Simulation summary

According to Ziman's formula (on r2SCAN's electron-phonon coupling, with PBEsol's spin-orbit correction), Ac3NaSe4 (space group Pm-3m, #221) has a r2SCAN phonon-limited temperature coefficient of resistivity α at 300 K with any correction for spin-orbit coupling of 0.346 % per K.
At the Ziman's formula (on r2SCAN's electron-phonon coupling, with PBEsol's spin-orbit correction) level, Rb3Au7 (space group Cmmm) shows a r2SCAN phonon-limited temperature coefficient of resistivity α at 300 K with any correction for spin-orbit coupling of 0.338 % per K.